Calculated properties

According to GGA-PBEsol, a (110) film of Ca4Al2N (about 8 Å thick (on the ordered crystal's own axes), with Sr for the outermost Ca) has a mean nearest-neighbor separation of 2.427 Å, a vertical distance between the top and bottom atoms of 7.914 Å and a separation between a replacement atom and the closest atom in the rest of the thin film of 2.308 Å. According to r²SCAN, the (010) surface of Cu2Ni3Sn2 (space group Cm) (5.8 Å film) has a mean nearest-neighbor separation of 2.453 Å, a height difference between the highest and lowest nuclei in the film of 4.376 Å and a shortest interatomic contact of 2.344 Å. According to r²SCAN, the (100) surface of ScNbSi (space group P4/nmm) (5.8 Å thin film) has a mean nearest-neighbor separation of 2.693 Å, a height difference between the highest and lowest nuclei in the film of 3.845 Å and a shortest interatomic contact of 2.645 Å. According to r²SCAN, the (110) surface of YInBi2 (space group P4/mmm) (8.8 Å thin film) has a mean nearest-neighbor separation of 3.180 Å, a height difference between the highest and lowest nuclei in the film of 6.089 Å and a shortest interatomic contact of 3.073 Å. According to r²SCAN, the (100) surface of BaIrCu (space group C2/m) (15.9 Å thin film) has a mean nearest-neighbor separation of 2.688 Å, a height difference between the highest and lowest nuclei in the film of 14.24 Å and a shortest interatomic contact of 2.432 Å. According to r²SCAN, the (11-20) surface of Ti2CoNi2Si4 (space group P3m1) (3.8 Å thin film) has a mean nearest-neighbor separation of 2.262 Å, a height difference between the highest and lowest nuclei in the film of 2.120 Å and a shortest interatomic contact of 2.189 Å. At the r²SCAN level, the (11-20) surface of YNi4ZnSn2 (space group R-3m) (8.4 Å thin film) shows a mean nearest-neighbor separation of 2.498 Å, a height difference between the highest and lowest nuclei in the film of 6.763 Å and a shortest interatomic contact of 2.363 Å. At the r²SCAN level, the (10-10) surface of Sc2Ir3Zn (space group P-3m1) (11.5 Å thin film) shows a mean nearest-neighbor separation of 2.622 Å, a height difference between the highest and lowest nuclei in the film of 10.32 Å and a shortest interatomic contact of 2.468 Å. According to GGA-PBEsol, the (001) surface of MnNi3Ga (space group C2/c) (8.2 Å thin film) has a mean nearest-neighbor separation of 2.429 Å, a height difference between the highest and lowest nuclei in the film of 6.439 Å and a shortest interatomic contact of 2.408 Å. According to r²SCAN, the (100) surface of Zr2Rh2Ag (space group P4/mbm) (7.5 Å film) has a mean nearest-neighbor separation of 2.708 Å, a height difference between the highest and lowest nuclei in the film of 5.853 Å and a shortest interatomic contact of 2.646 Å. According to HSE, the (100) surface of Al3B2As5 (space group Imm2) (7.4 Å thin film) has a mean nearest-neighbor separation of 2.183 Å, a height difference between the highest and lowest nuclei in the film of 6.041 Å and a shortest interatomic contact of 2.034 Å. According to r²SCAN, the (10-10) surface of KRhTe2 (space group P-3m1) (14.1 Å thin film) has a mean nearest-neighbor separation of 2.827 Å, a height difference between the highest and lowest nuclei in the film of 12.49 Å and a shortest interatomic contact of 2.544 Å. According to r²SCAN, the (110) surface of ZrAuGa (space group F-43m) (17.6 Å film) has a mean nearest-neighbor separation of 2.680 Å, a height difference between the highest and lowest nuclei in the film of 15.54 Å and a shortest interatomic contact of 2.606 Å. According to r²SCAN, the (10-10) surface of Rh2NiZn3 (space group P-3m1) (3.6 Å thin film) has a mean nearest-neighbor separation of 2.427 Å, a height difference between the highest and lowest nuclei in the film of 2.692 Å and a shortest interatomic contact of 2.357 Å. At the r²SCAN level, the (101) surface of Au3AgCu2 (space group P4/mmm) (10.9 Å film) shows a mean nearest-neighbor separation of 2.635 Å, a height difference between the highest and lowest nuclei in the film of 9.867 Å and a shortest interatomic contact of 2.444 Å. According to r²SCAN, the (100) surface of TaAlB (space group Cmcm) (4.9 Å thin film) has a mean nearest-neighbor separation of 2.215 Å, a height difference between the highest and lowest nuclei in the film of 3.612 Å and a shortest interatomic contact of 1.698 Å.